Within HSE06, a (0 1 0) slab of cotunnite HfO₂ (thickness t = 4.9 Å) is found to have an E_vac − E_CBM of 2.33 eV. Measurements on HfO2 (phase not stated) find an electron affinity of 2.7 eV.
A 2D sheet of YI₃ (#148) (number of layers: 1) was studied in r2SCAN+rVV10, where its E_vac − E_CBM equals 3.41 eV.